Computed values

At the hybrid DFT (HSE06) level, Ta₃Mo₄ (R3̄m) shows a theoretical band gap of 0.00 eV.

According to DFT (r2SCAN), Na₂TaBiO₆ (R3) (at 2 GPa) has a mean electronic relative permittivity of 5.017, a long-wavelength refractive index (mean over directions) of 2.240 and a birefringence (extraordinary less ordinary index) of 0.024.

According to DFT-PBEsol, LiAsN2 (I-42d) has an elastic constant C13 of 96.15 GPa, an elastic constant C33 of 143.6 GPa, an elastic constant C44 of 111.9 GPa, a Poisson's ratio (Hill average) of 0.248, a longitudinal speed of sound in a polycrystal of 6.794 km/s and a transverse speed of sound in a polycrystal of 3.933 km/s.

At the DFT (r2SCAN) level, Al₃PAs₂ (Imm2) (at 2 GPa) shows a lattice constant a of 3.936 Å, a lattice constant b of 11.80 Å, a lattice constant c of 5.560 Å, a density of 3.366 g/cm³, a mean distance to the nearest neighbour of 2.383 Å and a shortest distance from Al to its first shell of neighbours of 2.355 Å.